1. low-density amorphous InGaZnO4 (5.24 g/cm³), Ga atom (bonded to 4 O at 1.80 to 1.90 Å) (the higher in coupling of 2 such), defect-free quenched configuration #5: LAK on r2SCAN geometries (remark: such values missed their lab check; a learned potential made the glass; the sign means little, as η is near 1) ⁷¹Ga C_Q 12.1 MHz